Calculated properties

Formula & Theory & Remark & Result \\
\hline
non-crystalline Al$_{16}$Cu$_{23}$Mo$_{61}$ & r2SCAN meta-GGA & a learned potential made the glass; some cells are partly ordered & harmonic phonon specific heat at 100 K 0.188 kJ/(kg K); harmonic phonon specific heat at 150 K 0.245 kJ/(kg K); harmonic phonon specific heat at 200 K 0.274 kJ/(kg K); harmonic phonon specific heat at 250 K 0.289 kJ/(kg K); harmonic phonon specific heat at 300 K 0.298 kJ/(kg K); harmonic phonon specific heat at 400 K 0.308 kJ/(kg K) \\
glassy Si$_{0.65}$B$_{0.26}$Al$_{0.09}$O$_{1.825}$ & r²SCAN+rVV10 & a learned potential made the glass & harmonic phonon specific heat at 500 K 1.02 kJ/(kg K); harmonic phonon specific heat at 600 K 1.10 kJ/(kg K) \\
glassy Al$_{0.66}$Nb$_{0.27}$Hf$_{0.07}$O$_{1.805}$ & r²SCAN+rVV10 & a learned potential made the glass & harmonic phonon specific heat at 500 K 0.708 kJ/(kg K); harmonic phonon specific heat at 600 K 0.741 kJ/(kg K) \\
glassy Hf$_{0.57}$Si$_{0.24}$Mg$_{0.19}$O$_{1.81}$ & r²SCAN+rVV10 & a learned potential made the glass & harmonic phonon specific heat at 500 K 0.426 kJ/(kg K); harmonic phonon specific heat at 600 K 0.444 kJ/(kg K) \\
amorphous Ge39Sn8Te53 & r²SCAN+rVV10 & a learned potential made the glass & harmonic phonon specific heat at 100 K 0.189 kJ/(kg K); harmonic phonon specific heat at 150 K 0.212 kJ/(kg K); harmonic phonon specific heat at 200 K 0.222 kJ/(kg K); harmonic phonon specific heat at 250 K 0.227 kJ/(kg K); harmonic phonon specific heat at 300 K 0.230 kJ/(kg K); harmonic phonon specific heat at 400 K 0.233 kJ/(kg K) \\
glassy In$_{0.59}$Sn$_{0.31}$Zn$_{0.1}$O$_{1.605}$ & r²SCAN+rVV10 & a learned potential made the glass & harmonic phonon specific heat at 100 K 0.167 kJ/(kg K); harmonic phonon specific heat at 150 K 0.242 kJ/(kg K); harmonic phonon specific heat at 200 K 0.300 kJ/(kg K); harmonic phonon specific heat at 250 K 0.342 kJ/(kg K); harmonic phonon specific heat at 300 K 0.372 kJ/(kg K); harmonic phonon specific heat at 400 K 0.410 kJ/(kg K) \\
amorphous Ti60Pb40 oxide & r²SCAN+rVV10 & a learned potential made the glass & harmonic phonon specific heat at 500 K 0.426 kJ/(kg K); harmonic phonon specific heat at 600 K 0.439 kJ/(kg K) \\
glassy Zn$_{0.64}$Sn$_{0.36}$O$_{1.36}$ & r²SCAN+rVV10 & a learned potential made the glass & harmonic phonon specific heat at 100 K 0.197 kJ/(kg K); harmonic phonon specific heat at 150 K 0.284 kJ/(kg K); harmonic phonon specific heat at 200 K 0.351 kJ/(kg K); harmonic phonon specific heat at 250 K 0.400 kJ/(kg K); harmonic phonon specific heat at 300 K 0.435 kJ/(kg K); harmonic phonon specific heat at 400 K 0.478 kJ/(kg K) \\
amorphous Hf50Mg28Zr22 oxide & r²SCAN+rVV10 & a learned potential made the glass & harmonic phonon specific heat at 500 K 0.422 kJ/(kg K); harmonic phonon specific heat at 600 K 0.436 kJ/(kg K) \\
non-crystalline Ge$_{21}$Mo$_{79}$ & r2SCAN meta-GGA & a learned potential made the glass; some cells are partly ordered & harmonic phonon specific heat at 500 K 0.268 kJ/(kg K); harmonic phonon specific heat at 600 K 0.270 kJ/(kg K) \\
non-crystalline Co$_{61}$Hf$_{10}$Ti$_{18}$Zr$_{11}$ & r2SCAN meta-GGA & a learned potential made the glass & harmonic phonon specific heat at 100 K 0.213 kJ/(kg K); harmonic phonon specific heat at 150 K 0.272 kJ/(kg K); harmonic phonon specific heat at 200 K 0.300 kJ/(kg K); harmonic phonon specific heat at 250 K 0.314 kJ/(kg K); harmonic phonon specific heat at 300 K 0.323 kJ/(kg K); harmonic phonon specific heat at 400 K 0.332 kJ/(kg K) \\
glassy Si–N (70 at.% Si and 30 at.% N, ρ = 2.607 g/cm³) & r²SCAN+rVV10 & a learned potential made the glass & harmonic phonon specific heat at 500 K 0.889 kJ/(kg K); harmonic phonon specific heat at 600 K 0.930 kJ/(kg K) \\
glassy Se$_{0.6}$Te$_{0.3}$P$_{0.1}$ & r²SCAN+rVV10 & a learned potential made the glass & harmonic phonon specific heat at 500 K 0.276 kJ/(kg K); harmonic phonon specific heat at 600 K 0.277 kJ/(kg K) \\
amorphous La73Y18Ba9 oxide & r²SCAN+rVV10 & a learned potential made the glass & harmonic phonon specific heat at 500 K 0.378 kJ/(kg K); harmonic phonon specific heat at 600 K 0.384 kJ/(kg K) \\
amorphous Ge34As26Se31Te9 & r²SCAN+rVV10 & a learned potential made the glass & harmonic phonon specific heat at 100 K 0.215 kJ/(kg K); harmonic phonon specific heat at 150 K 0.258 kJ/(kg K); harmonic phonon specific heat at 200 K 0.278 kJ/(kg K); harmonic phonon specific heat at 250 K 0.289 kJ/(kg K); harmonic phonon specific heat at 300 K 0.296 kJ/(kg K); harmonic phonon specific heat at 400 K 0.302 kJ/(kg K) \\
glassy Ag$_{20}$S$_{56}$Si$_{24}$ & r²SCAN+rVV10 & a learned potential made the glass & harmonic phonon specific heat at 500 K 0.507 kJ/(kg K); harmonic phonon specific heat at 600 K 0.516 kJ/(kg K) \\
glassy Al$_{0.7}$Mg$_{0.3}$O$_{1.35}$ & r²SCAN+rVV10 & a learned potential made the glass & harmonic phonon specific heat at 500 K 1.03 kJ/(kg K); harmonic phonon specific heat at 600 K 1.09 kJ/(kg K) \\
glassy Zr$_{0.57}$Hf$_{0.33}$Nb$_{0.1}$O$_{2.05}$ & r²SCAN+rVV10 & a learned potential made the glass & harmonic phonon specific heat at 100 K 0.150 kJ/(kg K); harmonic phonon specific heat at 150 K 0.231 kJ/(kg K); harmonic phonon specific heat at 200 K 0.295 kJ/(kg K); harmonic phonon specific heat at 250 K 0.342 kJ/(kg K); harmonic phonon specific heat at 300 K 0.376 kJ/(kg K); harmonic phonon specific heat at 400 K 0.420 kJ/(kg K) \\
glassy Ti$_{0.35}$Si$_{0.33}$Nb$_{0.32}$O$_{2.16}$ & r²SCAN+rVV10 & a learned potential made the glass & harmonic phonon specific heat at 500 K 0.738 kJ/(kg K); harmonic phonon specific heat at 600 K 0.773 kJ/(kg K) \\
glassy Si$_{0.59}$Sr$_{0.33}$Ca$_{0.08}$O$_{x}$N$_{y}$ (N/(N+O) = 0.49) & r²SCAN+rVV10 & a learned potential made the glass & harmonic phonon specific heat at 100 K 0.224 kJ/(kg K); harmonic phonon specific heat at 150 K 0.333 kJ/(kg K); harmonic phonon specific heat at 200 K 0.423 kJ/(kg K); harmonic phonon specific heat at 250 K 0.495 kJ/(kg K); harmonic phonon specific heat at 300 K 0.554 kJ/(kg K); harmonic phonon specific heat at 400 K 0.639 kJ/(kg K) \\
glassy S$_{68}$Sb$_{32}$ & r²SCAN+rVV10 & a learned potential made the glass & harmonic phonon specific heat at 500 K 0.397 kJ/(kg K); harmonic phonon specific heat at 600 K 0.401 kJ/(kg K) \\
amorphous Ti58Ca24La12W6 & r2SCAN meta-GGA & a learned potential made the glass; the alloy has partly unmixed & harmonic phonon specific heat at 500 K 0.376 kJ/(kg K); harmonic phonon specific heat at 600 K 0.378 kJ/(kg K) \\
glassy Zn$_{0.75}$Si$_{0.25}$O$_{1.25}$ & r²SCAN+rVV10 & a learned potential made the glass & harmonic phonon specific heat at 100 K 0.250 kJ/(kg K); harmonic phonon specific heat at 150 K 0.354 kJ/(kg K); harmonic phonon specific heat at 200 K 0.434 kJ/(kg K); harmonic phonon specific heat at 250 K 0.495 kJ/(kg K); harmonic phonon specific heat at 300 K 0.542 kJ/(kg K); harmonic phonon specific heat at 400 K 0.605 kJ/(kg K) \\
glassy La$_{0.46}$Hf$_{0.4}$Sc$_{0.14}$O$_{1.7}$ & r²SCAN+rVV10 & a learned potential made the glass & harmonic phonon specific heat at 500 K 0.366 kJ/(kg K); harmonic phonon specific heat at 600 K 0.375 kJ/(kg K) \\